Computed values

| Compound | Symmetry | System | Functional | Valence band maximum below the vacuum level [eV] |
|---|---|---|---|---|
| CdPb₂SeTe₂(110) surface | C2/m, No. 12 | 8.3 Å thick film | DFT-PBEsol | 4.73 |